Calculated properties

* WPb<sub>2</sub>O<sub>5</sub> in #15: SOGGA (remark: doubtful: it includes the strain energy of another functional's geometry) formation enthalpy -1.70 eV atom⁻¹
* WHf<sub>2</sub>N<sub>3</sub> in #71: PET-OMat-S (machine-learned potential) formation enthalpy -1.19 eV atom⁻¹
* Ni<sub>2</sub>PtIrSi<sub>2</sub> in #99: LDA formation enthalpy -0.64 eV atom⁻¹
* Na2Ag2Al in Immm: PET-OMAD-S (machine-learned potential) formation enthalpy 0.03 eV atom⁻¹